formula, case, functional, remark, result
As at the Σ7 (21-30)[0001] symmetric tilt grain boundary in hcp Ru, one solute atom per 0.61 nm², RPBE, the same calculation in r2SCAN missed its lab check, "minimum segregation energy over all sites, relative to a substitutional site in bulk Ru (negative if bound) -1.53 eV"
Ge segregated to the coincidence interface between Ru(0001) and Si-terminated 3C-SiC(111), "one solute atom per 0.76 nm², matched at 4:3 surface cells, rotated by 30°, SiC strained by 1.4% and 1.4%", DFT (r2SCAN), "not checked against measurements; an idealized interface, with no sites tried inside the SiC", "minimum segregation energy over all sites, relative to a substitutional site in bulk Ru (negative if bound) -0.67 eV"
Nb at the coincidence interface between Ru(0001) and β-Si3N4(0001), "substituting on the most open Ru site, one solute atom per 1.58 nm², matched at 25:3 surface cells, rotated by 30°, Si3N4 strained by 2.6% and 2.6%", DFT (r2SCAN), "not checked against measurements; an idealized interface, with no sites tried inside the Si3N4", E_seg relative to a substitutional site in bulk Ru (negative if bound) -0.81 eV